r²SCAN gives LaRuGa2 (Pnma) a net spin moment of 0.00 μB per atom.

LDA gives Y4PtCu3 (Pmm2) a modulus of rigidity (G) of 26 GPa and a Young's modulus of 71 GPa.

HSE06 predicts that CaVO2 (R-3m) has a calculated electronic band gap of 3.28 eV.

RPBE predicts that the (10-10) surface of NiAs-type PtSn (P63/mmc) has a surface energy γ of 0.73 J m-2.